DD-PBE0 on HSE06 geometries run on wurtzite GaN (P63mc), As on N's site next to F on N's site, charge +1, spin 1/2, about C1 symmetry, nucleus: Ga with 4 N at 1.94 to 1.96 Å, 3.15 Å from the atom with the most spin (remark: this charge is never the stable one) finished: ⁶⁹Ga quadrupolar coupling constant CQ = 5.45 MHz, atomic spin population (Voronoi partitioning) = 0.007 electrons